Within HSEsol, rhombohedral cobalt tin fluoride (CoSnF₆) [#148] is found to have a largest spin moment on one atom of 2.735 μB.